First-principles data

At the MACE-MPA-0 (machine-learned potential) level, Sn₂AuNi₉ (P4/mmm) shows a G_H of 76.11 GPa, a VRH Young's modulus of 198.4 GPa, a c11 of 239.3 GPa, a c12 of 135.6 GPa, a c13 of 134.8 GPa and a c33 of 228.0 GPa. According to DFT-HSE06, YScGaN3 (Imm2) (at 2.5 GPa) has a theoretical E_gap of 2.0 eV. At the PBEsol+D3(BJ) level, Ga4Al4P5As3 (Pmm2) (at 2 GPa) shows a median optical transition energy of 4.415 eV. At the PET-OMat-S (machine-learned potential) level, TiTaP (Pnma) shows a frequency of the lowest Γ-point optical mode (negative values denote imaginary frequencies) of 81.55 cm⁻¹. According to OFR2, Ga₂NiMgCa (P4/mmm) (under 6 GPa) has a mean density of states in a window of roughly ±0.2 eV centred on E_F of 0.453 states/eV per atom. According to CHGNet 0.3.0 (machine-learned potential), MnIn2AlO6 (R3) has a cell volume per atom of 11 A^3/atom. At the optB88-vdW level, InV4NiSe8 (F-43m) (remark: doubtful: it includes the strain energy of another functional's geometry) shows a ΔH_f of -0.6 eV atom⁻¹. According to mBEEF, TiNi4Si5 (P4/mmm) (remark: doubtful: it includes the strain energy of another functional's geometry) has a ΔH_f of -0.3 eV atom⁻¹. At the MACE-MPA-0 (machine-learned potential) level, BiIn₂Pd₆Sb (P-6m2) shows a bulk modulus of 96 GPa. According to MACE-MPA-0 (machine-learned potential), FePt2Mn6 (C2/m) (remark: not the ground state) has a G_H of 68.51 GPa, a VRH Young's modulus of 171.3 GPa, a ν_H of 0.250, a v_L (polycrystal) of 4.281 km/s, a shear sound speed (polycrystalline) of 2.472 km/s and a Θ_D (elastic) of 349.6 K. According to PET-OMat-S (machine-learned potential), KCuPS4 (I-4) has a frequency of the lowest Γ-point optical mode (negative values denote imaginary frequencies) of 31.11 cm⁻¹. According to DFT-r2SCAN, Ru₂SrO₆ (P6₃/mcm) has a cell volume per atom of 14 A^3/atom. At the DFT (LDA) level, AlB₄N₅ (I-4m2) ((100) biaxial strain, ε = -1.5%) shows a hole eff. mass (directional harmonic avg.) of 0.964 m0. At the N12 level, TiBr₂Cl (Amm2) (remark: doubtful: it includes the strain energy of another functional's geometry) shows a ΔH_f of -1.3 eV atom⁻¹. According to rev-vdW-DF2, V₂Mo₂STe₇ (P3m1) (+0.5% strain applied along the [0001] axis) has a mean density of states in a window of roughly ±0.4 eV centred on E_F of 0.489 states/eV per atom, a spin polarisation near the Fermi level of -9.84 %, a largest on-site spin moment of 0.812 μB, a strain-induced change in total energy of 0.049 meV atom⁻¹ and a uniaxial stress (tension positive) of 0.186 GPa. According to LAK, HgZnSeTe (P-4m2) (remark: doubtful: it includes the strain energy of another functional's geometry) has a ΔH_f of -0.4 eV atom⁻¹.